La2 N6 P2 Sr1 [No. 2] was studied in r2SCAN shifted to the HSE06 gap, where its optical absorption edge at 1 μm⁻¹ (direct transitions only) equals 3.45 eV, its calculated absorption edge offset above E_g equals 0.59 eV, its optical absorption edge at 10 μm⁻¹ (direct transitions only) equals 4.30 eV, its direct contribution to the absorption coefficient at 589 nm equals 0.00 per μm and its ideal solar conversion efficiency of a 0.5 micron thick PV cell without phonon-assisted absorption equals 1.6 %.
Rb2AgBiCl6 [I4/m] was studied in r2SCAN shifted to the HSE06 gap + SOC, where its optical absorption edge at 1 μm⁻¹ (direct transitions only) equals 2.93 eV, its calculated absorption edge offset above E_g equals 0.37 eV, its optical absorption edge at 10 μm⁻¹ (direct transitions only) equals 3.06 eV, its direct contribution to the absorption coefficient at 589 nm equals 0.00 per μm and its ideal solar conversion efficiency of a 0.5 micron thick PV cell without phonon-assisted absorption equals 4.6 %.
Within r2SCAN shifted to the HSE06 gap, In5 La9 S21 [No. 146] is found to have an optical absorption edge at 1 μm⁻¹ (direct transitions only) of 3.27 eV, a calculated absorption edge offset above E_g of 0.43 eV, an optical absorption edge at 10 μm⁻¹ (direct transitions only) of 3.77 eV, a direct contribution to the absorption coefficient at 589 nm of 0.00 per μm and an ideal solar conversion efficiency of a 0.5 micron thick PV cell without phonon-assisted absorption of 2.4 %.
Within r2SCAN+rVV10 shifted to the HSE06 gap, Cl2 Cs2 I4 Pa1 [No. 12] is found to have an optical absorption edge at 1 μm⁻¹ (direct transitions only) of 4.47 eV, a calculated absorption edge offset above E_g of 1.24 eV, an optical absorption edge at 10 μm⁻¹ (direct transitions only) of 5.51 eV, a direct contribution to the absorption coefficient at 589 nm of 0.00 per μm and an ideal solar conversion efficiency of a 0.5 micron thick PV cell without phonon-assisted absorption of 0.1 %.
Within r2SCAN shifted to the HSE06 gap, Rb3Y2(BO3)3 [Pna21] is found to have an optical absorption edge at 1 μm⁻¹ (direct transitions only) of 6.63 eV, a calculated absorption edge offset above E_g of 0.67 eV, an optical absorption edge at 10 μm⁻¹ (direct transitions only) of 7.26 eV, a direct contribution to the absorption coefficient at 589 nm of 0.00 per μm and an ideal solar conversion efficiency of a 0.5 micron thick PV cell without phonon-assisted absorption of 0.0 %.
Co1 Mg5 O6 [No. 12] was studied in r2SCAN+U shifted to the HSE06 gap, where its optical absorption edge at 1 μm⁻¹ (direct transitions only) equals 4.93 eV, its calculated absorption edge offset above E_g equals 0.38 eV, its optical absorption edge at 10 μm⁻¹ (direct transitions only) equals 6.65 eV, its direct contribution to the absorption coefficient at 589 nm equals 0.00 per μm and its ideal solar conversion efficiency of a 0.5 micron thick PV cell without phonon-assisted absorption equals 0.0 %.
Within r2SCAN shifted to the HSE06 gap, Li2TeO4 [P4122] is found to have an optical absorption edge at 1 μm⁻¹ (direct transitions only) of 4.74 eV, a calculated absorption edge offset above E_g of 0.31 eV, an optical absorption edge at 10 μm⁻¹ (direct transitions only) of 5.17 eV, a direct contribution to the absorption coefficient at 589 nm of 0.00 per μm and an ideal solar conversion efficiency of a 0.5 micron thick PV cell without phonon-assisted absorption of 0.0 %.
Fr1 I3 Mg1 [No. 194] was studied in r2SCAN+rVV10 shifted to the HSE06 gap, where its optical absorption edge at 1 μm⁻¹ (direct transitions only) equals 4.67 eV, its calculated absorption edge offset above E_g equals 0.64 eV, its optical absorption edge at 10 μm⁻¹ (direct transitions only) equals 5.61 eV, its direct contribution to the absorption coefficient at 589 nm equals 0.00 per μm and its ideal solar conversion efficiency of a 0.5 micron thick PV cell without phonon-assisted absorption equals 0.0 %.